Crystal & Space group & Case & Functional & Result \\
\hline
Rh2BaP2 & I4/mmm & neutral Ba vacancy (VBa), 25-atom simulation cell & vdW-DF3-opt1 & average DOS within approximately ±0.4 eV of the Fermi level 0.623 states/eV per atom \\
SrV3O8 & C2/m & - & DFT-r2SCAN & net magnetization 0.08 Bohr magnetons per atom \\